Formula & System & Theory & Remark & Passivation reaction energy (negative if exothermic) exchanging atoms with α-rhombohedral B and Si (Fermi level at mid-gap of Si) [eV] \\
\hline
Si dangling bond (backed by two Si and one O) with B in place of the Si near the interface of La-doped HfO2/SiO2 on Si(001) & at a depth of 0.4 Å in Si, measured from interface 4 between its lower (001) face and SiO2 & r²SCAN & one site in one model; not checked against measurements & -0.10 \\